Simulation summary

| Crystal | Case | Theory | Remark | q(E_F = E_VBM), a-ZrO2 [e] | Charge state of lowest formation energy at the conduction band minimum of amorphous ZrO2 [e] |
|---|---|---|---|---|---|
| an O vacancy with added NH near the interface of amorphous ZrO2 on amorphous Al2O3 | 0.1 Å into the amorphous Al2O3 from interface 1 | TASK | one site in one model; shallow levels aren't counted | 2 | 0.00 |